Calculated properties

[harmonic transition-state theory on optB88-vdW//rev-vdW-DF2] the reaction HCOOH* → HCOO* + H* on Ru(0001) precovered with 2.9 PF3 per nm², 1.02 nm² cell (remark: the same calculation in rev-vdW-DF2 missed its lab check on clean surfaces' barriers; any barrier to entering the layer is left out): log10(reaction probability per collision from the gas) at 300 °C, site blocking by the layer ignored = 0.0